[hybrid DFT (HSE06)] Cs2C2O4 in P21/c: computed smallest direct gap = 5.93 eV, computed SOC-corrected band gap = 5.89 eV
[r2SCAN+D4] CrMoNi3O12S in P-1: computed smallest direct gap = 1.95 eV, computed SOC-corrected band gap = 1.84 eV